Computed values

When Tl2BaNbBr8 [P2/m, No. 10] is calculated with r2SCAN+rVV10, the VB1–VB2 splitting in the spin channel of the VBM is 0.69 eV.